DFT results

Task: estimate the PBE result for monoclinic NbMo₂CrN₄ (P2/m).
Answer: magnetic moment 0.08 μB/atom

Q: What does PET-OMat-S (machine-learned potential) give for tetragonal BiMoN₃ (P4mm)?
A: The V/N is 14.7 Å³ per atom.